Within DFT-HSE06, GeSi4C [Imm2] is found to have an energy of formation of 0.3 eV per atom.